DFT results

alpha-Al2O3 (R-3c), P on Al's site, charge +1, spin 1/2, about C3 symmetry, nucleus: Al with 6 O at 1.82 to 2.11 Å, 3.42 Å from the atom with the most spin, mean of 3 alike by HSE (remark: this charge is never the stable one; the isotropic part lacks core polarization) => ²⁷Al principal hyperfine constant A<sub>ii</sub> (smallest in magnitude) 4.56 MHz, ²⁷Al principal hyperfine constant A<sub>ii</sub> (middle in magnitude) 4.66 MHz, largest-magnitude principal value of the ²⁷Al hyperfine tensor 6.94 MHz
wurtzite AlN (P63mc), N on Al's site, charge +1, spin 1/2, about Cs symmetry, nucleus: Al with 4 N at 1.86 to 2.11 Å, 3.12 Å from the atom with the most spin by HSE (remark: the isotropic part lacks core polarization) => ²⁷Al principal hyperfine constant A<sub>ii</sub> (smallest in magnitude) 20.5 MHz, ²⁷Al principal hyperfine constant A<sub>ii</sub> (middle in magnitude) 20.9 MHz, largest-magnitude principal value of the ²⁷Al hyperfine tensor 30.2 MHz